Calculated properties

According to DFT-PBEsol, Al4GeO8 (C2/m) (under uniaxial strain of -1% in the [100] direction) has a lowest optical phonon at the zone centre (negative if imaginary) of 167.4 cm⁻¹, a mean electronic relative permittivity of 3.265 and a long-wavelength refractive index (mean over directions) of 1.807.

At the DFT-PBEsol level, Al5N2As3 (R3m) (remark: without LO-TO splitting) shows a top optical phonon of 668 cm⁻¹.

At the DFT-PBEsol level, HgZn2In2O6 (R3m) (remark: doubtful: the cell is unstable against strain in DFT) shows an elastic constant C11 of 187.7 GPa, an elastic constant C12 of 126.9 GPa, an elastic constant C13 of 94.96 GPa, an elastic constant C33 of 207.5 GPa and an elastic constant C44 of -14.09 GPa.

At the DFT-r2SCAN level, Sc2Se2Te (Immm) shows a computed band gap of 1.02 eV.

At the DFT-PBEsol level, K2RbSc3S6 (Cm) shows a lowest optical phonon at the zone centre (negative if imaginary) of 89.53 cm⁻¹, a mean electronic relative permittivity of 5.805 and a long-wavelength refractive index (mean over directions) of 2.409.

According to SCAN, LiYAuIn (F-43m) has a volume of 19.5 Å³ per atom.

According to TPSS, K2ZrRuO6 (Fm-3m) (remark: doubtful: a missing or small moment may come from starting with too little spin, or none) has a density of states within about 0.2 eV of the Fermi level of 0.518 states/eV per atom.

According to DFT-PBEsol, HfPbO4 (Pmmm) has an energy of formation of -2.17 eV per atom.